Computed values

Crystal & System & Functional & Theoretical width of the largest electronic gap close to E_F [eV] & Theoretical ε(lowest unoccupied) − ε(highest occupied) [eV] \\
\hline
HfSnPtSe6 & 2D sheet & HSE06 & 1.604 & 1.604 \\